Within HSE06+D3, chalcopyrite ZnSiAs2 (I-42d) is found to have an electronic dielectric constant of 10.1. When it is measured, the electronic permittivity is 10.475 (along c).
Within PBE0, HgIn2Se4 (I-4) is found to have a cell length a of 5.948 Å and a c lattice constant of 11.663 Å. In the lab, it shows a = 5.77 Å (tetragonal).